Simulation summary

- Be3 O4 Zn1 (Amm2), N_O center (next to 4 Be), 1 in 16: PBE lattice parameter along the a axis 2.816 Å, lattice parameter b 6.770 Å, length of lattice vector c 7.326 Å, doped-site bond distance d_avg, averaged over the 4 nearest neighbours 1.812 Å, volumetric strain based on volume per atom 0.977 %